Compound & Case & Functional & Remark & net unpaired spin inside the atomic Voronoi polyhedron [electrons] & d-projected spin magnetization within the atom's PAW sphere [electrons] \\
\hline
ferroelectric orthorhombic HfO2 & C–C defect pair (C_O–C_O), charge +1, spin 1/2, on the O site with 4 Hf at a mean 2.18 Å and the O site with 4 Hf at a mean 2.18 Å, about C1 symmetry, nucleus: Hf with 6 O at 2.02 to 2.26 Å and 1 C at 2.43 Å, 2.43 Å from the atom with the most spin & HSE06 & the electron may be partly the host's own & 0.006 & 0.004 \\